DFT results

CoHf₂N₂ (#139), (110) facet
functional: r²SCAN
work function φ: 3.25 eV

D024 ZrPd₃ (#194), (0001) facet
functional: r²SCAN
remark: on the first side of (0001), next to Pd and Zr
r2SCAN energy of H₂S fragments coadsorbed on neighboring sites: -1.74 eV

potassium sodium hexafluorosilicate (#62), (001) facet
functional: r2SCAN+rVV10
remark: the crystal distorts in a learned potential
semilocal EA: 0.01 eV
semilocal ionization energy: 8.28 eV

BiAsTeSe2 (R3m)
functional: r2SCAN+rVV10
theoretical E_gap: 0.47 eV

orthorhombic perovskite praseodymium indate
functional: HSE06
remark: 4f levels left out
theoretical lowest direct bandgap: 4.22 eV
theoretical SOC-corrected band gap: 4.22 eV

Cu₆Zn₃Sn₃Se₄S₈ (#8), (001) facet
functional: r²SCAN
remark: may be polar
γ_surf: 0.88 J m⁻²

CaBe2Ge2-type LaNi₂As₂, (112) facet
functional: RPBE
oxygen adsorption energy calculated with the RPBE functional: -0.195 eV
OOH adsorption energy (RPBE): 2.69 eV
ΔE_O* − ΔE_OOH* from RPBE: -2.88 eV

Sc₂Ta₃Ge₄ (#62)
functional: r²SCAN
V/N: 17.4 Å³/atom

Sr6CdHf(BO3)6 (R-3)
functional: G0W0 from r2SCAN
theoretical G0W0 band gap: 7.02 eV

HfSn₇O₁₆ (#71)
functional: r2SCANh
E_f: -2.10 eV/atom

LaAsO₃ (#11)
functional: r2SCAN+rVV10
conduction-band effective mass: 1.26 m₀

Hf₃N (#167), manganese dissolved at low concentration
functional: r²SCAN
Mn solution enthalpy: 1.25 eV
solution energy of Mn referenced to its chemical potential at saturation: 1.51 eV
ΔV per Mn atom: -5.7 Å³

Ca₃Os₄Ge₄ (#217), (310) facet
functional: r²SCAN
γ_surf: 1.57 J m⁻²

GdAgSe2 (R-3m)
functional: r²SCAN
E_f: -1.37 eV/atom

BaCd₁₅O₁₆ (#229)
functional: HSE06
ρ: 8.00 g/cm³
energy above the lowest-energy combination of other phases: 30 meV per atom

Ag₃BiTe₄ (#2), (11̄1) facet
functional: r2SCAN+rVV10
γ_surf: 0.40 J m⁻²